Q: What does RPBE//rev-vdW-DF2 give for the reaction Zr(CH3)2Cp2(g) + 2 SiHCl3(g) + 6 H2(g) → ZrSi2(s) + 6 C2H4(g) + 6 HCl(g) (remark: this method missed its lab check, putting depositions too far uphill)?
A: The ΔE_rxn (electronic) is 4.34 eV, the reaction Gibbs energy at 200 °C with all gaseous species at partial pressures of 1 bar is 2.12 eV, the reaction Gibbs energy at 300 °C with all gaseous species at partial pressures of 1 bar is 1.56 eV and the reaction Gibbs energy at 400 °C with all gaseous species at partial pressures of 1 bar is 1.02 eV.

Task: estimate the HSE06 on r²SCAN geometries result for a Ga atom (neighbours O at 1.81, 1.82 and 1.85 Å; nearest metal Zn at 2.99 Å; 1.72 Å from the defect) at an O vacancy with one H 3.3 Å away (charge 0; as H on metal; the missing O was bonded to 1 Ga and 3 Zn; the metals nearest to the vacant site are Ga at 1.7 Å, In at 1.9 Å, Zn at 2.2 Å, Ga at 3.3 Å and In at 3.8 Å) in amorphous oxide with a metal composition of In:Ga:Zn = 3:2:1 (remark: not checked against measurements; a learned potential made the glass; this method's Ga and In couplings were 30 to 70% too small in two measured radicals; the isotropic part lacks core polarization; this form is never the stable one in HSE06).
Answer: ⁶⁹Ga Fermi-contact hyperfine constant 788 MHz, principal hyperfine parameter A_ii(⁶⁹Ga), smallest by absolute value 738 MHz, principal ⁶⁹Ga HFCC (middle in magnitude) 740 MHz and principal ⁶⁹Ga HFCC (largest in magnitude) 884 MHz

Q: What does rev-vdW-DF2 give for the reaction Ru(CH2CHCH2)2(cod)(g) + 4 chd(g) → Ru(s) + 4 cyclo[CH2CH2CH2CH2CHCH](g) + 7/3 C6H6(g) (chd: 1,3-cyclohexadiene, cod: 1,5-cyclooctadiene) (remark: this method missed its lab check, putting depositions too far uphill)?
A: The ΔE_rxn (electronic) is -5.04 eV, the reaction Gibbs energy at 200 °C with all gaseous species at partial pressures of 1 bar is -5.88 eV, the reaction Gibbs energy at 300 °C with all gaseous species at partial pressures of 1 bar is -6.07 eV and the reaction Gibbs energy at 400 °C with all gaseous species at partial pressures of 1 bar is -6.25 eV.

Task: estimate the RPBE//rev-vdW-DF2 result for the reaction CH4* → CH3* + H* on Al/Sc-terminated Al3Sc(111) precovered with 8.6 CH3 per nm² (1.16 nm² cell) (remark: the reactant is unbound in this method, so this means little).
Answer: activation energy from the adsorbed reactant 2.45 eV

Q: What does DD-r²SCAN give for a pair made of a Si antisite on the C site and a Si antisite on the C site (Si_C–Si_C) in 4H-silicon carbide (in its lowest form at each charge) (remark: not checked against measurements)?
A: The relaxation volume ΔV_rel of the 0 charge state is 30.9 Å^3, the slope of the defect formation energy versus biaxial strain in the (001) plane (tensile positive) for charge state 0 is -849 meV/%, the rate of change of the formation energy with uniaxial-stress tensile strain along [100], q = 0, lowest value over orientations is -343 meV/% and the strain derivative of the defect formation energy for uniaxial stress along [100] (tensile strain positive), charge state 0, maximum over defect orientations is -336 meV/%.

Q: What does PBEsol on HSE06 geometries give for a pair made of a Ca-on-Al substitution and an O-site vacancy (Ca_Al–V_O) in alpha-alumina (space group R-3c) (charge +2, spin 1/2, about C1 symmetry, nucleus: Ca with 8 O at 2.10 to 2.79 Å, part of the defect, 2.78 Å from the atom with the most spin)?
A: The C_Q(⁴³Ca) is -6.70 MHz and the Voronoi spin population of the atom is 0.000 electrons.

Q: What does r2SCAN meta-GGA give for an O atom (bonded to 3 Ga; 2.96 Å from the defect) at an O vacancy holding two H (charge 0; as two H on metals; the missing O was bonded to 3 Ga; nearest metals Ga at 1.7 Å, Ga at 1.9 Å, Ga at 2.0 Å, Ga at 3.2 Å and Zn at 3.2 Å) in amorphous Ga-Zn-O with Ga:Zn = 5:1 (remark: not checked against measurements; a learned potential made the glass; includes a lasting rearrangement of the glass; with the core hole its sign may differ)?
A: The O 1s binding energy shift in the initial-state approximation, relative to the O mean in the pristine film is -0.13 eV and the change in the atom's initial-state O 1s binding energy on introducing the defect is -0.07 eV.

Task: estimate the r²SCAN+rVV10 result for the removal of one surface atom as TaF(g) on F/c-TaN(100) (cubic phase) with 10.4 F atoms nm⁻² adsorbed on the originally clean surface (0.77 nm² cell) (remark: not checked against measurements; an upper bound; r2SCAN+rVV10's magnetism here may be an artefact; the starting surface has a lower form).
Answer: minimum removal energy over the sites sampled, any ligands coming from the surface 7.90 eV

Q: What does HSE06-D3(BJ)//r²SCAN+rVV10 give for the etch step (*N)2(*NH)GeF + HF(g) + H2O(g) → (*N)2GeF2···*NH2 + H2O(g) (HF adding across the Ge-N back bond (to *NH), with H2O as the proton's relay; Ge in place of the reacting Si atom) on β-Si3N4(0001) (NH2: 6.0 nm⁻², NH: 6.0 nm⁻²) (1.50 nm² cell) (remark: r2SCAN+rVV10 missed its lab check on barriers; a proton is already shared or passed in the adsorbed state)?
A: The energy barrier from the adsorbed reactants to the transition state is 1.26 eV and the overall activation barrier including desorption (largest uphill energy difference from any state to a later one) is 1.26 eV.

Q: What does LAK on r²SCAN geometries give for a Zn atom (bonded to 4 O; 3.70 Å from the defect) at an O vacancy with one H 2.8 Å away (charge -1; as H on metal; the missing O was bonded to 2 Ga and 1 Zn; the metals nearest to the vacant site are Ga at 1.5 Å, Zn at 1.9 Å, Ga at 2.1 Å, Zn at 3.3 Å and Ga at 3.4 Å) in amorphous Ga-Zn-O with Ga:Zn = 1:1 (remark: such values missed their lab check; a learned potential made the glass; metals trap two of the electrons)?
A: The nuclear quadrupole coupling constant C_Q of ⁶⁷Zn is 24.3 MHz.

Q: What does optB88-vdW//rev-vdW-DF2 give for the elementary step Si3H8* → SiH3SiH2SiH2* + H* on TaSi2(10-12) (Si termination) with CH3 pre-adsorbed at 7.9 per nm² (1.53 nm² cell) (remark: not checked against measurements; the surface itself rearranges; the layer rearranges into a lower form than its reference; an adsorbed state may be short-lived; it may split as it lands; the layer rearranges into a higher form than its reference, and a lower one may exist; the layer has a lower arrangement that the search missed)?
A: The ΔE_r (each adsorbed species calculated separately) is -0.27 eV.

Q: What does HSE06 on r²SCAN geometries give for Si3Ge (P-4m2) with Pb on 12.5% of the Ge sites (1.5×10²¹ cm⁻³) (ordered alloy, periodic array of neutral dopants, at the undoped r2SCAN lattice, no spin-orbit coupling) (remark: not checked against measurements)?
A: The doped-to-undoped conduction band velocity ratio at the filling level for one electron per dopant, corrected for supercell band folding is 1.02, the conduction-band unfolding weight at the nominal Fermi energy for one electron per impurity is 97 %, the Pb-derived fraction of the conduction band (CB) at the nominal Fermi level for one electron per impurity is 5.8 % and the replaced-atom character of the undoped conduction band at the energy corresponding to a filling of one electron per dopant is 4.4 %.